DFT results

La2PbTiO6 (R-3)
functional: r2SCANh
calculated energy band gap: 3.20 eV

CaTiO3 (P4mm)
functional: GW (G0W0 from PBE)
calculated energy band gap: 3.98 eV
observed: CaTiO3 (Pnma): band gap 3.4 eV (ceramic, approximate)

BiSbS3 (R3m)
functional: GW (G0W0 from PBE)
remark: doubtful: differences from other cells or methods may come from unequal k-meshes, smearings or other settings
calculated energy band gap: 0.65 eV

wurtzite GaAs (P6_3mc), -1.2% biaxial strain in the (0001) plane
functional: DFT-r2SCAN
calculated energy band gap: 1.04 eV
observed: unstrained GaAs (sphalerite, F-43m): band gap 1.43 eV (at Γ)

Ga3PAs2 (P3m1)
functional: HSE06@PBE
calculated energy band gap: 1.45 eV

α-CsCrCl3 (P6_3/mmc), no spin
functional: DFT-r2SCAN
calculated energy band gap: 0.00 eV

KNbS3 (R3m)
functional: GW (G0W0 from PBE)
calculated energy band gap: 1.03 eV

Fe5Pd2PtNi2 (P4mm)
functional: DFT-r2SCAN
calculated energy band gap: 0.00 eV